Simulation summary

Calculations on Ho2Si2O7 (P21/c) with DFT-HSE06 (remark: 4f levels left out) yield a calculated direct gap Eg^dir of 6.90 eV and a calculated band gap including spin-orbit coupling of 6.86 eV. With DFT-HSE06, we obtain for monoclinic Pa3CsO2N4 (P2_1/m) a calculated direct gap Eg^dir of 2.70 eV.